DFT results

WC/HfO2/SiO2 (t_HfO2 = 2.8 nm, t_SiO2 = 0.4 nm) was studied in Tsu-Esaki tunnelling with the PBEsol/HSE06 barrier and PBEsol band mass, where its base-10 logarithm of the gate leakage current density equals -5.05 A/cm².

Within Tsu-Esaki tunnelling with the PBEsol/HSE06 barrier and PBEsol band mass, TiN/HfO2/SiO2 (t_HfO2 = 1.9 nm, t_SiO2 = 0.7 nm, O plane with 3 N, contact plane with 4 Ga) is found to have a base-10 logarithm of the gate leakage current density of -5.64 A/cm².

the high-k/metal gate stack of MoC, 2.3 nm HfO2 and 0.4 nm interfacial SiO2 whose cap plane contains 1 Sc, oxygen plane 3 N and contact plane 2 Re was studied in Tsu-Esaki tunnelling with the PBEsol/HSE06 barrier and PBEsol band mass, where its base-10 logarithm of the gate leakage current density equals -5.22 A/cm².